Computed values

Calculations on Mn2CoInN (P4/mmm) with r2SCAN yield a bulk modulus of 125 GPa.
With r2SCAN, we obtain for monoclinic Bi2 O6 Sn1 Zn1 (P21/c, #14) an energy above hull of 72 meV/atom, a cohesive energy of 4.11 eV/atom, a density of 9.02 g/cm³ and a formation energy with spin-orbit coupling of -1.375 eV/atom.